Computed values

CuHg₂AlS₄ (I4̄) by TASK => CBM effective mass 0.19 m_e
corundum-type Mg₄Ta₂O₉ by PBEsol => CBM effective mass 1.11 m_e
LuScCF2 (C2/m) by BEEF-vdW => CBM effective mass 0.67 m_e
Te₅S (P1) by r2SCAN+D3(BJ)-ATM+SOC (remark: doubtful) => CBM effective mass 0.14 m_e
Zn₅S₂Te₃ (I4̄m2) by HSE12s => CBM effective mass 0.15 m_e
Hf₃SnS₈ (P2/m) by HSE06+D3(BJ) => CBM effective mass 0.42 m_e
CaGaI3 (C2/m) by r2SCAN (remark: doubtful) => CBM effective mass 0.73 m_e
TaPtIn (F4̄3m) by r2SCAN => CBM effective mass 0.23 m_e
Cs4CuAg3O4 (Fmm2) by PBEsol => CBM effective mass 0.38 m_e
YLuO₃ (R3c) by MS-PBEl => CBM effective mass 0.45 m_e
SrBi2ZrO6 (R3) by r2SCAN => CBM effective mass 1.12 m_e
MgBe₇C₄ (P4̄3m) by r2SCAN => CBM effective mass 0.29 m_e
Lu4Te3S2O2 (C2) by r2SCAN (remark: doubtful) => CBM effective mass 0.24 m_e
Al₂B₄N₅P (R3) by rev-vdW-DF2 => CBM effective mass 0.72 m_e
lithium aluminum diselenide (LiAlSe₂) (I4̄2d) by BEEF-vdW => CBM effective mass 0.27 m_e
K₂HgSeTe (P2₁/m) by HISS+SOC => CBM effective mass 0.23 m_e
BaCaAl₄O₈ (Pm) by mBJ (remark: doubtful) => CBM effective mass 1.81 m_e
MgBe₃Po₄ (P4̄3m) by PBEsol => CBM effective mass 0.09 m_e
BaLaCuS₃ (Cmcm) by PBEsol => CBM effective mass 0.70 m_e
K₂RbTlCd₂Si₂S₈ (P222) by WC => CBM effective mass 0.49 m_e
CsKMnCl₄Br₂ (I4̄m2) by TM => CBM effective mass 0.76 m_e
InGaSe₂Te₂ (P1) by HSEsol => CBM effective mass 0.23 m_e
Ag₂ClI (I4̄2d) by PBEsol => CBM effective mass 0.19 m_e
BaPb4Se5 (Immm) by PBEsol (remark: doubtful) => CBM effective mass 0.27 m_e
Nb₃TeCl₇ (P3̄m1), sheet, layer number N = 1 by HISS => CBM effective mass 2.24 m_e
BaSrSH₂ (C2/m) by PBEsol => CBM effective mass 0.72 m_e
MgCd₃Sn₂O₈ (Pm) by TASK => CBM effective mass 0.26 m_e
silicon monophosphide (SiP) (R3m), sheet, number of layers: 4 by HSE06+D3 => CBM effective mass 0.24 m_e
Rb₂LiAlF₆ (P3̄m1) by r2SCAN+SOC => CBM effective mass 0.54 m_e
HfGeO4 (P4/nbm) by HLE16 (remark: doubtful) => CBM effective mass 0.62 m_e
MgAl₂Te₄ (Ama2) by r2SCAN => CBM effective mass 0.22 m_e
Cd₂AlIn₃O₈ (R3̄m) by SCAN+rVV10 => CBM effective mass 0.22 m_e